H occupying an interstitial site at the CsCl-type RuAl Σ5 (210)/[001] symmetric tilt grain boundary, 0.84 solute atoms per nm²
functional: RPBE
remark: not checked against measurements
segregation energy from the same sort of site in bulk RuAl (negative if bound) at the most stable site: -0.40 eV